{"formula": "LaCuSnS3", "sg": "Pnma", "case": "119Sn Mössbauer spectrum", "xc": "r2SCAN", "Sn isomer shift relative to CaSnO3 or SnO2 [mm/s]": 3.92, "quadrupolar splitting for Sn [mm/s]": 0.44, "principal component of the electric field gradient at the tin site [×10²¹ V/m²]": -5.29, "asymmetry parameter of the electric field gradient at Sn": 0.05}
{"formula": "La2Pd3AlSi4", "sg": "P-4m2", "xc": "r2SCAN", "Pd–Si nearest-neighbor distance [Å]": 2.44, "Al–Si nearest-neighbor distance [Å]": 2.57, "La–Si nearest-neighbor distance [Å]": 3.22}
{"formula": "ordered BaSr1.5Ca0.5MgSi2O8", "sg": "Pm, no. 6", "xc": "HSE06", "calculated E_gap [eV]": 6.66}
{"formula": "Sr2InMoO6", "sg": "I4/mmm, no. 139", "xc": "r2SCAN+U", "max. atomic-sphere spin moment m_s [Bohr magnetons]": 0.51}
{"formula": "LiSc2SbO6", "sg": "R3, no. 146", "xc": "HSE06", "calculated E_gap [eV]": 5.65}
{"formula": "Sr2CoSbO6", "sg": "C2/m, no. 12", "xc": "r2SCAN+U", "slope of ln(magnetic moment) vs. ln(volume)": 0.01, "modulus of hydrostatic compression [GPa]": 154}
{"formula": "Li6Hf2O7", "sg": "C2/c", "xc": "r2SCAN", "principal component of the electric field gradient at the hafnium site [×10²¹ V/m²]": -7.30, "asymmetry parameter of the electric field gradient at Hf": 0.08, "absolute value of the nuclear quadrupole coupling constant of hafnium [MHz]": 594, "highest Hf NQR frequency [MHz]": 127}
{"formula": "NaLi2SbCl8", "sg": "P-1, no. 2", "xc": "r2SCAN+rVV10", "average volume per atom [Å3/atom]": 24.9}
{"formula": "Sn2Ge2O7", "sg": "P-1, no. 2", "xc": "r2SCAN", "compression modulus [GPa]": 84}
{"formula": "Ca6Zn5Ge", "sg": "Cmmm, no. 65", "xc": "r2SCAN", "real relative permittivity (n² − k²) at 633 nm": -6.7, "imaginary part of the dielectric function at 633 nm": 9.8}
{"formula": "ordered BaAg3In0.5Al0.5", "sg": "C2/m, no. 12", "xc": "r2SCAN", "real relative permittivity (n² − k²) at 633 nm": -9.5, "imaginary part of the dielectric function at 633 nm": 13}
{"formula": "Ba2VO4", "sg": "P21/c", "xc": "r2SCAN+U shifted to the HSE06 gap", "static refractive index n(0)": 1.92, "high-frequency dielectric constant": 3.70, "index of refraction at 589 nm": 1.98, "static electronic birefringence": 0.036, "birefringence (λ = 589 nm)": 0.027, "E_onset (direct absorption, α = 1/μm) [eV]": 2.65}